Simulation summary

crystal  symmetry  case  theory  remark  result  observed
ordered Mg0.2Cd0.8S0.4Se0.6  R3m  -  PET-MAD-S 1.6+D3(BJ) (machine-learned potential)  without LO-TO splitting  top zone-centre optical mode 332 cm-1  -
YNbO4 (yttrium niobate)  P21/c  -  PBEsol  without LO-TO splitting  top zone-centre optical mode 806 cm-1  YNbO4 (M fergusonite (monoclinic), C2/c): highest zone-centre phonon 832 cm⁻¹ (Raman-active modes only, Raman spectroscopy)
ordered PbSe0.5S0.25Te0.25  Cm  -  PBEsol  without LO-TO splitting  top zone-centre optical mode 173 cm-1  -
Ru2GeSb  Pmc21  -  r²SCAN  -  ΔHf -0.2 eV atom⁻¹  -
KScSe2  P-3m1  -  HSE06  -  computed Eg (direct) 2.859 eV  -
BeCd4SeTe4  Imm2  -  PET-OMat-S (machine-learned potential)  -  ΔHf -0.4 eV atom⁻¹  -
Al2BP2As  I-4m2  -1% uniaxial strain along [100]  PBEsol  without LO-TO splitting  top zone-centre optical mode 632 cm-1  -
Cr2Tl  I4/mmm  -  PET-OMat-S (machine-learned potential)  -  bulk elastic modulus 93 GPa  -
GdSnO  C2/m  -  PBEsol  -  mean atomic volume 21 Å³ per atom  -
CuZn3Te4  P-43m  +2% biaxial strain in the (110) plane  HSE06  -  computed band gap Eg 0.0 eV  -
TiVSi  P4/nmm  -1% uniaxial strain along [100]  MACE-MPA-0 (machine-learned potential)  -  lowest optical-branch frequency at the BZ center (negative for an imaginary mode) 152.8 cm-1  -
SiC (silicon carbide)  C2/m  -3.6% uniaxial strain along [100]  OFR2  -  computed Eg (direct) 0.926 eV  unstrained SiC (3C, F-43m): smallest direct gap 6.0 eV (298 K)
Mo2P3  P-6m2  -  rev-vdW-DF2  -  ΔHf -0.6 eV atom⁻¹  -
Fe3Ge  Pm-3m  -1.6% biaxial strain in the (001) plane  SevenNet-l3i5 (machine-learned potential)  -  lowest optical-branch frequency at the BZ center (negative for an imaginary mode) 113.6 cm-1  -
YAgS2  P212121  -  PET-OMat-S (machine-learned potential)  -  ΔHf -1.4 eV atom⁻¹  -
Ba2HgO2Cl2  C2/m  -  PBEsol  -  lowest optical-branch frequency at the BZ center (negative for an imaginary mode) 70.52 cm-1; ⟨ε∞⟩ 3.706; directionally averaged long-wavelength refractive index 1.925  -
SrNiCuGa  R3m  -  AM05  -  mean atomic volume 20 Å³ per atom  -
InBr2I  P-1  at 2 GPa  HSE06+D3(BJ)  -  computed band gap Eg 3.0 eV  -
Ba3TaN3  Cmcm  -  PBEsol  -  orientationally averaged effective hole mass (harmonic average) 0.583 m₀  -
BaCdPt2O6  Amm2  -  r²SCAN  -  mean atomic volume 13 Å³ per atom  -
ordered Si0.5Sn0.5  P3m1  -  OFR2  -  density of states within about 0.2 eV of the Fermi energy 0.188 states/eV per atom  -
In2GaAl2Sb5  R3m  -  r2SCAN+D3(BJ)-ATM  -  ΔHf -0.2 eV atom⁻¹  -
CsNaTa2O6  Fm-3m  -  MACE-MPA-0+D3(BJ) (machine-learned potential)  -  polycrystalline shear modulus in the Voigt-Reuss-Hill approximation 113.0 GPa; VRH Young's modulus 281.1 GPa; elastic stiffness coefficient c11 373.1 GPa; elastic stiffness coefficient c12 86.86 GPa; elastic stiffness coefficient c44 96.51 GPa; νH 0.243  -
AgCoSe2  I-42d  -  HSE06  -  computed band gap Eg 0.0 eV  -